Calculated properties

TM run on BaIrRhO₆ in No. 149, neutral F at an interstitial site (Fᵢ), 27-atom host supercell, chemical potentials taken from the elemental phases (remark: doubtful: it includes the strain energy of another functional's geometry) finished: formation energy E_f = -1.23 eV
rMS-RPBEl run on ThCr2Si2-type LaCo₂Si₂, neutral Co-on-Si antisite defect (CoSi), 25-atom host supercell, chemical potentials taken from the elemental phases (remark: doubtful: it includes the strain energy of another functional's geometry) finished: formation energy E_f = 2.46 eV
DFT-r2SCAN run on Ni₃Au₃InSn₅ in No. 156, neutral Ni-site vacancy (VNi) (site 1 of 3), 36-atom host supercell, chemical potentials taken from the elemental phases finished: formation energy E_f = 0.69 eV
DFT-HSE06 run on Li₄RuH₆ in No. 167, neutral Ru-site vacancy (VRu), 44-atom host supercell, chemical potentials taken from the elemental phases (remark: doubtful: it includes the strain energy of another functional's geometry) finished: formation energy E_f = 8.06 eV
DFT-r2SCAN run on Ba₂NiTe₄O₁₀Cl₂ in No. 2, neutral Cl-site vacancy (VCl), 38-atom host supercell, chemical potentials taken from the elemental phases finished: formation energy E_f = 3.28 eV
r2SCAN+SOC run on YAgAl in No. 187, neutral Y-site vacancy (VY) (site 1 of 2), 36-atom host supercell, chemical potentials taken from the elemental phases (remark: doubtful: it includes the strain energy of another functional's geometry) finished: formation energy E_f = 3.05 eV
MACE-MPA-0 (machine-learned potential) run on TaW₃S₃Se₅ in No. 156, neutral H at an interstitial site (Hᵢ), 36-atom host supercell, chemical potentials taken from the elemental phases (remark: doubtful: it includes the strain energy of another functional's geometry) finished: formation energy E_f = -0.52 eV
MACE-MPA-0 (machine-learned potential) run on CaInCl₃ in No. 63, neutral H at an interstitial site (Hᵢ), 30-atom host supercell, chemical potentials taken from the elemental phases (remark: doubtful: it includes the strain energy of another functional's geometry) finished: formation energy E_f = 1.09 eV
rMS-RPBEl run on Hf₂Cr₃Al in No. 166, neutral Al-site vacancy (VAl), 24-atom host supercell, chemical potentials taken from the elemental phases (remark: doubtful: it includes the strain energy of another functional's geometry) finished: formation energy E_f = 3.71 eV
DFT-r2SCAN run on K₂As₃ in No. 69, neutral As-site vacancy (VAs) (site 1 of 2), 30-atom supercell, K-rich conditions finished: formation energy E_f = 0.28 eV
r2SCAN+D4 run on CdZn4Te5 in Cm, neutral Te interstitial, 30-atom cell, from the pure elements (remark: doubtful: it includes the strain energy of another functional's geometry) finished: formation energy E_f = 2.29 eV
rev-vdW-DF2 run on TlMo₂O₂Cl₇ in No. 59, neutral Cl-site vacancy (VCl) (site 1 of 3), 24-atom host supercell, chemical potentials taken from the elemental phases finished: formation energy E_f = 2.15 eV
DFT-HSE06 run on Mg2SnSiN4 in P2221, neutral Sn vacancy, 32-atom cell, from the pure elements finished: formation energy E_f = 7.36 eV
DFT-PBEsol run on Nb₁₂InSb₃ in No. 47, neutral Nb-site vacancy (VNb) (site 3 of 5), 32-atom host supercell, chemical potentials taken from the elemental phases finished: formation energy E_f = 2.26 eV
optPBE-vdW run on WMo₂O₈, neutral O-site vacancy (VO) (2-fold site) in a sheet, 33-atom host supercell, chemical potentials taken from the elemental phases (remark: doubtful: it includes the strain energy of another functional's geometry) finished: formation energy E_f = 4.61 eV
PET-OMAD-S (machine-learned potential) run on GaAl₅Sb₆ in No. 146, neutral H at an interstitial site (Hᵢ), 48-atom host supercell, chemical potentials taken from the elemental phases finished: formation energy E_f = 1.01 eV
DFT-r2SCAN run on Ba₂SrPd₉ in No. 12, neutral Sr interstitial (Srᵢ), 36-atom host supercell, chemical potentials taken from the elemental phases finished: formation energy E_f = 1.15 eV
r2SCAN+SOC run on Pt₂AgTe₃ in No. 164, neutral Pt interstitial (Ptᵢ), 36-atom host supercell, chemical potentials taken from the elemental phases (remark: doubtful: it includes the strain energy of another functional's geometry) finished: formation energy E_f = 0.94 eV
DFT-HSE06 run on BaSr₈As₆ in No. 148, neutral Ba-on-Sr antisite defect (BaSr) (12-fold site), 30-atom host supercell, chemical potentials taken from the elemental phases (remark: doubtful: it includes the strain energy of another functional's geometry) finished: formation energy E_f = 0.02 eV
r2SCAN+D3(BJ) run on BiSbSeTe₂, neutral Sb-site vacancy (VSb) (site 3 of 3) in a sheet, 30-atom host supercell, chemical potentials taken from the elemental phases (remark: doubtful: the cell, or its vacuum, may be too small for this result) finished: formation energy E_f = 1.87 eV
DFT-PBEsol run on Zr2TiNb3N6 in P3m1, neutral N vacancy (site 5 of 6), 48-atom cell, from the pure elements finished: formation energy E_f = 2.89 eV
PBEsol+D3(BJ) run on CaSb₂O₄ in No. 12, neutral H at an interstitial site (Hᵢ), 28-atom host supercell, chemical potentials taken from the elemental phases (remark: doubtful) finished: formation energy E_f = 0.60 eV
DFT-PBEsol run on Zr₂S₃ in No. 148, neutral H at an interstitial site (Hᵢ), 40-atom supercell, Zr-rich conditions finished: formation energy E_f = 0.42 eV
DFT-r2SCAN run on Sn₇SiGe₈ in No. 1, neutral Si-on-Ge antisite defect (SiGe) (site 1 of 8), 32-atom host supercell, chemical potentials taken from the elemental phases finished: formation energy E_f = 0.22 eV
PET-OMAD-S (machine-learned potential) run on Pd₆B in No. 15, neutral B interstitial (Bᵢ), 42-atom supercell, B-rich conditions finished: formation energy E_f = -0.77 eV
DFT-HSE06 run on CdZn₄Se₄Te in No. 8, neutral Se-site vacancy (VSe) (site 1 of 4), 30-atom host supercell, chemical potentials taken from the elemental phases (remark: doubtful: it includes the strain energy of another functional's geometry) finished: formation energy E_f = 3.29 eV
DFT-HSE06 run on AgSn2InTe4 in P2/m, neutral Ag vacancy, 32-atom cell, from the pure elements (remark: doubtful: it includes the strain energy of another functional's geometry) finished: formation energy E_f = 0.35 eV
DFT-r2SCAN run on CsNa₂Bi in No. 166, neutral Cs-site vacancy (VCs), 32-atom host supercell, chemical potentials taken from the elemental phases finished: formation energy E_f = 1.54 eV
DFT-r2SCAN run on Pd6BiO8 in Fm-3m, neutral Pd vacancy, 30-atom cell, from the pure elements finished: formation energy E_f = 1.25 eV
DFT-PBEsol run on YIrPtSi₂ in No. 129, neutral Pt-on-Ir antisite defect (PtIr), 40-atom host supercell, chemical potentials taken from the elemental phases finished: formation energy E_f = 0.07 eV
DFT-r2SCAN run on RhPt in P4/nmm, neutral Rh-on-Pt antisite, 32-atom cell, Rh-rich finished: formation energy E_f = -0.04 eV
SOGGA run on W₂Mo₂STe₇ in No. 156, neutral Te-site vacancy (VTe) (site 3 of 7), 36-atom host supercell, chemical potentials taken from the elemental phases (remark: doubtful: it includes the strain energy of another functional's geometry) finished: formation energy E_f = 2.89 eV